Calculated properties

At the HSE06 on r2SCAN geometries level, an O atom (bonded to 1 In, 1 Ga and 1 Zn; 2.44 Å from the defect) at an O vacancy holding one H (charge -1; as H on metal; the missing O was bonded to 1 In and 2 Ga; nearest metals Ga at 1.6 Å, In at 2.3 Å, Ga at 2.6 Å, Zn at 3.5 Å and Ga at 3.5 Å) in low-density amorphous InGaZnO4 (5.53 g/cm³) (remark: such values missed their lab check; a learned potential made the glass; metals trap two of the electrons, and in HSE06 such forms are almost never as stable as charge +1; includes a lasting rearrangement of the glass) shows a quadrupole coupling C_Q of ¹⁷O of 5.38 MHz.
According to ωB97X-D3(BJ), the gas-phase reaction MoOF4 + HOSiH2OSiH2OH → Mo(OSiH2OSiH2OH)(OH)F4 (second reactant: a molecular model of a pair of neighbouring silanols; surface modeled: silica) has a H-O distance (broken bond, in the product) of 3.13 Å, a H-O Mayer bond order (broken bond, in the product) of 0.00, a Mo-O distance (new bond in the product) of 1.83 Å, a Mo-O Mayer bond order (new bond in the product) of 1.02, a H-O distance (new bond in the product) of 1.00 Å and a H-O Mayer bond order (new bond in the product) of 0.86.
According to r2SCAN+rVV10, wurtzite Al0.75Sc0.25N with Mg on 4.17% of the cation sites and Hf on 4.17% of the cation sites (stress-free, one quasi-random Al32Sc12Hf2Mg2N48 cell) has a mean Born effective charge of Al (perpendicular to c) of 2.62 e, a mean Born effective charge of Al (along c) of 2.75 e, a mean Born effective charge of Hf (perpendicular to c) of 3.60 e, a mean Born effective charge of Hf (along c) of 4.02 e, a mean Born effective charge of Sc (perpendicular to c) of 3.00 e and a mean Born effective charge of Sc (along c) of 3.27 e.
At the PBEsol ΔSCF on r2SCAN+rVV10 geometries level, an N atom (bonded to 2 C) of intact adsorbed 1,2,4-triazole on clean Cu(111) surface (adsorbed at an areal density of 1.14/nm²) (remark: its lab check passed, but had no case like this; a charge-transfer final state, so the main line may lie higher) shows a core-level N 1s binding energy (from the Fermi level, calibrated to one measured line) of 399.29 eV.
According to PBEsol, interstitial Al in Os2Al3 (space group I4/mmm) (remark: not checked against measurements; uses lower magnetic states in which it wasn't relaxed) has an effective formation energy (stoichiometric crystal at 300 °C) of 5.13 eV.
According to r2SCAN, Sc/Nb co-doped tetragonal ZrO2 (P42/nmc) with 3.12% Sc and 3.12% Nb on the cation sites (fully relaxed, single Zr30ScNbO64 SQS) (remark: not checked against measurements) has a mean optical permittivity of 5.10.
According to r2SCAN+rVV10, wurtzite Al0.75Sc0.25N with 2.08% of the anions replaced by P (fully relaxed, single Al36Sc12PN47 SQS) has a density of 3.347 g/cm³, an effective polar phonon frequency (perpendicular to c) of 619 cm-1 and an effective polar phonon frequency (along c) of 506 cm-1.
At the B2GP-PLYP-D3(BJ)//ωB97X-D3(BJ) level, the gas-phase dissociative ionization e⁻ + 2-C4F6 → CF3CC⁺ (rearranged) + CF3 + 2 e⁻ (parent molecule: hexafluoro-2-butyne) (remark: this method's mean absolute error is over its lab check's limit) shows a thermochemical threshold energy at 0 K of 15.45 eV.